{"formula": "clean α-Al₂O₃(0001) surface", "case": "surface Al atom (bonded to 3 O, and to C and Zn of the adsorbate; 0.3 Å above the adsorbate-free surface's top heavy atom) beside intact adsorbed ZnEt2, adsorbate coverage of 0.73 per nm²", "xc": "HSE06 ΔSCF on r²SCAN+rVV10 geometries", "remark": "its lab check passed, but had no case like this; at best metastable, as a reacted form is lower", "Al 2p3/2 binding energy shift relative to the substrate peak [eV]": 0.20}